Calculated properties

## CNH adsorbed on the Pt (111) facet
rev-vdW-DF2 results
minimum bond length from adsorbed-species carbon to surface platinum: 2.04 Å
d(C–N) in the adsorbate: 1.24 Å
d(N–H) in the adsorbate: 1.02 Å